Simulation summary

## vacuum-separated HfO2 (001) slab containing 8 cation planes and constructed from the tetragonal structure (space group P42/nmc), indices w.r.t. 3.6×3.6×5.2 Å cell, O swapped for 2 F on both sides, 2× per side per 25 Å²
r²SCAN+rVV10 results
remark: not checked against measurements; it may have no barrier to the lower form; only metastable
average bond length of fluorine bonded to 3 cations within the film: 2.23 Å
mean Bader partial charge of 3-fold cation-coordinated F in the film interior: -0.80 e